Simulation summary

[r²SCAN] LaNiBi (F-43m): ΔE_f = -0.76 eV per atom
[r²SCAN] Au1 Fe4 Pd3 (I4/mmm, no. 139): ΔE_f = -0.07 eV per atom